Computed values

the substitution step from [MoOF2(OH)(H2O)2] + HF to [MoOF3(H2O)2] + H2O in water was studied in ωB97M-V/SMD//B3LYP-D4 with no outer waters (remark: not checked against measurements, and ωB97M-V/SMD's mean absolute error on binding constants is 8.1 log units; a structure keeps a stray imaginary mode), where its logarithmic equilibrium constant log K at 25 °C equals 7.1 and its standard Gibbs free energy of reaction at 25 °C equals -40.3 kJ mol⁻¹.
Within ωB97M-V/C-PCM//B3LYP-D4 with no outer waters, [Sn(OH)4(H2O)2](aq) + C5H8O2 ⇌ [Sn(C5H7O2)(OH)3(H2O)](aq) + 2 H2O (ligand, in any protonation state: acetylacetonate) (remark: not checked against measurements, and ωB97M-V/SMD's mean absolute error on binding constants is 8.1 log units) is found to have a logarithmic equilibrium constant log K at 25 °C of 5.7.
Within LC-ωPBE-D3(BJ)/SMD//B3LYP-D4 with no outer waters and a literature proton hydration energy, the ligand exchange [TaO(OH)3(H2O)2] + NO3⁻ + H⁺ → [Ta(NO3)(OH)4(H2O)] + H2O in water (ligand, in any protonation state: nitrate) (remark: not checked against measurements, and ωB97M-V/SMD's mean absolute error on binding constants is 8.1 log units) is found to have a logarithmic equilibrium constant log K at 25 °C of 4.5.
Within ωB97M-V/SMD//B3LYP-D4 with no outer waters, [TiOF(OH)3]²⁻(aq) + HF(aq) ⇌ [TiOF2(OH)2]²⁻(aq) + H2O (remark: not checked against measurements, and ωB97M-V/SMD's mean absolute error on binding constants is 8.1 log units) is found to have a logarithmic equilibrium constant log K at 25 °C of 12.1 and a standard Gibbs free energy of reaction at 25 °C of -69.0 kJ mol⁻¹.
the aqueous equilibrium [MoO2(OH)2(H2O)] + C6H6O3 ⇌ [MoO2(C6H5O3)(OH)(H2O)] + H2O (ligand, in any protonation state: maltolate) was studied in PBE0-D3(BJ)/SMD//B3LYP-D4 with no outer waters (remark: not checked against measurements, and ωB97M-V/SMD's mean absolute error on binding constants is 8.1 log units), where its logarithmic equilibrium constant log K at 25 °C equals 5.6.
[WO2(C2H3O2)(OH)3]²⁻(aq) + C2H4O2(aq) ⇌ [WO2(C2H3O2)2(OH)2]²⁻(aq) + H2O (ligand, in any protonation state: acetate) was studied in DLPNO-CCSD(T)/CBS//B3LYP-D4 plus ωB97M-V/SMD solvation with no outer waters (remark: not checked against measurements, and ωB97M-V/SMD's mean absolute error on binding constants is 8.1 log units), where its logarithmic equilibrium constant log K at 25 °C equals 3.6.
the aqueous equilibrium [WO3(OH)]⁻ + Cl⁻ + H2O + H⁺ ⇌ [WO2Cl(OH)2(H2O)]⁻ was studied in ωB97M-V/C-PCM//B3LYP-D4 with no outer waters and a literature proton hydration energy (remark: not checked against measurements, and ωB97M-V/SMD's mean absolute error on binding constants is 8.1 log units), where its logarithmic equilibrium constant log K at 25 °C equals 4.5.
Within PBE0-D3(BJ)/SMD//B3LYP-D4 with no outer waters, ligand substitution in water ([VO2(H2O)4]⁺ + H3PO4 ⇄ [VO2(H3PO4)(H2O)3]⁺ + H2O) (ligand, in any protonation state: phosphate) (remark: not checked against measurements, and ωB97M-V/SMD's mean absolute error on binding constants is 8.1 log units) is found to have a logarithmic equilibrium constant log K at 25 °C of 1.7.
the aqueous equilibrium [WO4]²⁻ + H2O2 ⇌ [WO3(O2)]²⁻ + H2O (ligand, in any protonation state: peroxide) was studied in r2SCAN-D4/SMD//B3LYP-D4 with 12 explicit outer waters (remark: not checked against measurements, and ωB97M-V/SMD's mean absolute error on binding constants is 1.8 log units), where its logarithmic equilibrium constant log K at 25 °C equals 1.8.
Within ωB97M-V/SMD//B3LYP-D4 with no outer waters, the conversion of [TiO(H2O)5]²⁺ to [Ti(C2H7O7P2)(OH)(H2O)3]²⁺ in water with uptake of one C2H8O7P2 and loss of 2 H2O (ligand, in any protonation state: 1-hydroxyethane-1,1-diphosphonate) (remark: not checked against measurements, and ωB97M-V/SMD's mean absolute error on binding constants is 8.1 log units) is found to have a logarithmic equilibrium constant log K at 25 °C of 3.9 and a standard Gibbs free energy of reaction at 25 °C of -22.2 kJ mol⁻¹.
the aqueous equilibrium [Ti(OH)4(H2O)2] + CH4N2O ⇌ [TiO(CH4N2O)(OH)2(H2O)2] + H2O (ligand, in any protonation state: urea) was studied in PBE0-D3(BJ)/SMD//B3LYP-D4 with 12 explicit outer waters (remark: not checked against measurements, and ωB97M-V/SMD's mean absolute error on binding constants is 1.8 log units), where its logarithmic equilibrium constant log K at 25 °C equals 3.0.
Within ωB97M-V/C-PCM//B3LYP-D4 with no outer waters, [Sn(HO2)(OH)5]²⁻(aq) + H2O2(aq) ⇌ [Sn(HO2)2(OH)4]²⁻(aq) + H2O (ligand, in any protonation state: peroxide) (remark: not checked against measurements, and ωB97M-V/SMD's mean absolute error on binding constants is 8.1 log units) is found to have a logarithmic equilibrium constant log K at 25 °C of 3.0.
Within r2SCAN-D4/SMD//B3LYP-D4 with 12 explicit outer waters, [As(OH)3](aq) + C4H6O6 ⇌ [As(C4H4O6)(OH)](aq) + 2 H2O (ligand, in any protonation state: L-tartrate) (remark: not checked against measurements, and ωB97M-V/SMD's mean absolute error on binding constants is 1.8 log units; a structure keeps a stray imaginary mode) is found to have a logarithmic equilibrium constant log K at 25 °C of 0.4.
the substitution step from [Sb(OH)3] + C6H6O2 to [Sb(C6H4O2)(OH)(H2O)] + H2O in water (ligand, in any protonation state: catecholate) was studied in ωB97M-V/SMD//B3LYP-D4 with 12 explicit outer waters plus a DLPNO-CCSD(T) correction found without them (remark: not checked against measurements, and ωB97M-V/SMD's mean absolute error on binding constants is 1.8 log units), where its logarithmic equilibrium constant log K at 25 °C equals 2.8.
Within LC-ωPBE-D3(BJ)/SMD//B3LYP-D4 with no outer waters, the substitution step from [Hf(OH)4(H2O)2] + H4SiO4 to [Hf(H3SiO4)(OH)3(H2O)2] + H2O in water (ligand, in any protonation state: silicate) (remark: not checked against measurements, and ωB97M-V/SMD's mean absolute error on binding constants is 8.1 log units) is found to have a logarithmic equilibrium constant log K at 25 °C of 4.4.
[Sn(OH)4(H2O)2](aq) + C2H2O4 ⇌ [Sn(C2O4)(OH)2(H2O)2](aq) + 2 H2O (ligand, in any protonation state: oxalate) was studied in ωB97M-V/SMD//B3LYP-D4 with 12 explicit outer waters (remark: not checked against measurements, and ωB97M-V/SMD's mean absolute error on binding constants is 1.8 log units), where its logarithmic equilibrium constant log K at 25 °C equals 7.7 and its standard Gibbs free energy of reaction at 25 °C equals -44.1 kJ mol⁻¹.
Within r2SCAN-D4/SMD//B3LYP-D4 with no outer waters, the aqueous equilibrium [VOF(OH)(H2O)3]⁺ + HF ⇌ [VOF2(H2O)3]⁺ + H2O (remark: not checked against measurements, and ωB97M-V/SMD's mean absolute error on binding constants is 8.1 log units) is found to have a logarithmic equilibrium constant log K at 25 °C of 1.3.
Within LC-ωPBE-D3(BJ)/SMD//B3LYP-D4 with no outer waters, [HfF5(OH)]²⁻(aq) + HF(aq) ⇌ [HfF6]²⁻(aq) + H2O (remark: not checked against measurements, and ωB97M-V/SMD's mean absolute error on binding constants is 8.1 log units) is found to have a logarithmic equilibrium constant log K at 25 °C of 12.0.
Within r2SCAN-D4/SMD//B3LYP-D4 with no outer waters, the aqueous equilibrium [Ge(OH)6]²⁻ + C4H6O6 ⇌ [Ge(C4H3O6)(OH)3]²⁻ + 3 H2O (ligand, in any protonation state: L-tartrate) (remark: not checked against measurements, and ωB97M-V/SMD's mean absolute error on binding constants is 8.1 log units) is found to have a logarithmic equilibrium constant log K at 25 °C of 28.1.
the reaction of aqueous VO(OH)3 with C2H4O2 to form VO(C2H3O2)(OH)2(H2O) (ligand, in any protonation state: acetate) was studied in ωB97M-V/SMD//B3LYP-D4 with no outer waters (remark: not checked against measurements, and ωB97M-V/SMD's mean absolute error on binding constants is 8.1 log units), where its logarithmic equilibrium constant log K at 25 °C equals -3.7 and its standard Gibbs free energy of reaction at 25 °C equals 21.0 kJ mol⁻¹.
the aqueous equilibrium [Mo(OH)4(H2O)2] + HF ⇌ [MoF(OH)3(H2O)2] + H2O was studied in r2SCAN-D4/SMD//B3LYP-D4 with no outer waters (remark: not checked against measurements, and ωB97M-V/SMD's mean absolute error on binding constants is 8.1 log units), where its logarithmic equilibrium constant log K at 25 °C equals 8.9.
the aqueous equilibrium [WO2(OH)2(H2O)2] + C4H6O5 ⇌ [WO(C4H4O5)(OH)2] + 3 H2O (ligand, in any protonation state: L-malate) was studied in ωB97M-V/SMD//B3LYP-D4 with no outer waters (remark: not checked against measurements, and ωB97M-V/SMD's mean absolute error on binding constants is 8.1 log units), where its logarithmic equilibrium constant log K at 25 °C equals 5.9 and its standard Gibbs free energy of reaction at 25 °C equals -33.4 kJ mol⁻¹.
Within ωB97M-V/SMD//B3LYP-D4 with 12 explicit outer waters, [Ti(OH)4(H2O)2](aq) + C10H16N2O8 ⇌ [Ti(C10H12N2O8)(H2O)](aq) + 5 H2O (ligand, in any protonation state: ethylenediaminetetraacetate) (remark: not checked against measurements, and ωB97M-V/SMD's mean absolute error on binding constants is 1.8 log units) is found to have a logarithmic equilibrium constant log K at 25 °C of 19.6 and a standard Gibbs free energy of reaction at 25 °C of -112.0 kJ mol⁻¹.
ligand exchange between [TeO(OH)5]⁻ and H4SiO4 yielding [TeO(H3SiO4)(OH)4]⁻ and H2O in aqueous solution (ligand, in any protonation state: silicate) was studied in r2SCAN-D4/SMD//B3LYP-D4 with no outer waters (remark: not checked against measurements, and ωB97M-V/SMD's mean absolute error on binding constants is 8.1 log units), where its logarithmic equilibrium constant log K at 25 °C equals 2.8.